Calculated properties

When a Sb-on-Hf substitution (Sb_{Hf}) in HfNi3 in #194 (1 in 6) is calculated with PBEsol, the density of states within about 0.4 eV of the Fermi energy is 0.519 states/eV per atom. We ran PBE+D3(BJ) on a Sb-on-Mo substitution (Sb_{Mo}) (site 1 of 3) in ordered MoS0.5Se1.5 in #187 (1 in 12) and found that its a is 3.292 Å, its length of lattice vector c is 24.95 Å, its average of the 6 shortest interatomic distances from the doping site is 2.657 Å and its volumetric strain based on volume per atom is 2.338 %. When a Se-on-P substitution (Se_{P}) in Mg3P2 in #224 (6.25% Se) is calculated with PBEsol+D3(BJ) (remark: doubtful), the total magnetization of the cell is 0.039 μB and the largest single-site spin moment (m_max) is 0.002 μB. When the (11-20) InGaZnO4 surface in #160 (8.3 Å film) is calculated with vdW-DF, the VBM depth below vacuum is 6.23 eV. We ran SCAN on a neutral Sn vacancy (V_{Sn}) (next to 1 Si and 3 Sn) in ordered Si0.5Sn0.5 in #160 (32-atom cell, Si-rich) (remark: doubtful: it includes the strain energy of another functional's geometry) and found that its E_form is 1.94 eV. When ordered In0.75Ga0.25Te in #2 is calculated with r2SCAN, the a is 4.362 Å, the unit cell dimension b is 7.486 Å and the length of lattice vector c is 7.549 Å. We ran PBE+D3 on a Te-on-Br substitution (Te_{Br}) in demicheleite-(Br) (BiSBr) (12.5% Te) and found that its total magnetization of the cell is 1 μB and its largest single-site spin moment (m_max) is 0.450 μB. We ran PBE on the (111) fluorite-type AuGa2 surface (10.5 Å film) (remark: doubtful: it includes the strain energy of another functional's geometry) and found that its surface energy is 0.65 J m⁻².